Computed values

La2TiInO6 [P4/mmm] was studied in PBEsol (remark: doubtful), where its density of electronic states g(E) within roughly 0.2 eV on either side of the Fermi level equals 0.435 states/eV per atom.
Within revPBE, Ta2NbRu3 [P4/mmm] is found to have a density of electronic states g(E) within roughly 0.2 eV on either side of the Fermi level of 0.741 states/eV per atom.
rock-salt LaSb [Fm-3m] (at 1 GPa) was studied in PBE (remark: doubtful), where its density of electronic states g(E) within roughly 0.2 eV on either side of the Fermi level equals 0.141 states/eV per atom.
Within PBEsol, AuSn2Sb2 [Aea2] (ε_biax = +2% in the (001) plane) (remark: doubtful) is found to have a density of electronic states g(E) within roughly 0.2 eV on either side of the Fermi level of 0.480 states/eV per atom and an E_strained − E_unstrained of 4.745 meV/atom.